First-principles data

[ωB97X-D3(BJ)] gaseous RuFCl⁻, quartet, anion of: chlorofluororuthenium: internuclear separation R(Ru–F) = 1.967 angstrom, internuclear separation R(Ru–Cl) = 2.300 angstrom, Cl–Ru–F interatomic angle = 180 °